Q: What does r2SCAN+U give for YCuO$_{2}$ (P6$_{3}$/mmc)?
A: The share of the heat-carrying phonons' scattering that is by four-phonon collisions at 300 K by the Boltzmann equation in r2SCAN+U is 10.8 %.

Q: What does r2SCAN+rVV10 give for SrY$_{2}$Te$_{4}$ (P2/m)?
A: The density is 5.06 g/cm³, the energy above competing phases is 17 meV/atom and the cohesive energy is 4.72 eV/atom.

Task: estimate the HSE06 result for BST 50/50 (BaSrTi$_{2}$O$_{6}$) (P4/mmm).
Answer: volume 12 Å³/atom

Task: estimate the harmonic phonons (r2SCAN+U, with PBEsol+U's Born charges) result for Sr₂HoMoO₆ (P2₁/c).
Answer: root-mean-square displacement of Sr along one axis at 298 K by r2SCAN+U 0.09 Å and mean frequency of Sr's vibrations by r2SCAN+U 126 cm⁻¹

Q: What does PBEsol give for La6Al14Sn18Ge2Sb19 (P-3m1)?
A: The density is 5.23 g/cm³, the energy above competing phases is 49 meV/atom and the states at Fermi level is 0.11 per eV per atom.

Q: What does r2SCAN+rVV10 give for the (110) surface of CH2ClF (P21)?
A: The surface energy is 0.2 J/m2.

Task: estimate the r2SCAN result for Tl$_{2}$AlGe$_{3}$SiBO$_{12}$ (I-4).
Answer: volume 15 Å³/atom

Task: estimate the PBEsol+U, on the structure from r2SCAN+U, of the electrons alone, at long wavelengths result for FeTi2SbO8 (C2/m).
Answer: refractive index 2.604 and birefringence 0.254

Q: What does r2SCAN give for SrCa2 (Immm)?
A: The shear modulus is 8 GPa and the Young's modulus is 20 GPa.

Task: estimate the r2SCAN+U with independent particles and r2SCAN+U's gap, where absorption reaches 1 per μm result for barium cuprate (BaCuO$_{2}$) (Cmcm).
Answer: photon energy at which absorption reaches 1 per μm 1.66 eV

Q: What does HSE06 give for Cu$_{2}$Ti$_{3}$Nb$_{2}$O$_{12}$ (C2)?
A: The volume is 13 Å³/atom.

Task: estimate the r2SCAN result for La2SiO (P4/nmm).
Answer: volume 25 Å³/atom

Task: estimate the r2SCAN result for BaMg$_{2}$Ag$_{4}$ (I4/mmm).
Answer: ratio of the second-greatest to the greatest of the three principal plasma energies 0.93, share of sunlight that a flat surface absorbs 30 %, transmittance of daylight through a film 10 nm thick 37 %, plasmonic quality −ε1/ε2 at 350 nm 0.85, reflectance at 350 nm 54 % and contrast of the reflectance between polarisations at 350 nm 4 points

Q: What does r2SCAN give for Ba$_{3}$Ti$_{3}$O$_{6}$(BO$_{3}$)$_{2}$ (P31m)?
A: The density is 4.95 g/cm³, the energy above competing phases is 12 meV/atom and the cohesive energy is 6.55 eV/atom.

Q: What does r2SCAN give for filled skutterudite PrOs$_{4}$P$_{12}$?
A: The formation energy is -0.7 eV/atom.

Q: What does r2SCAN give for Ru$_{3}$OsGa$_{4}$Al$_{4}$ (C2)?
A: The shear modulus is 111 GPa and the Young's modulus is 279 GPa.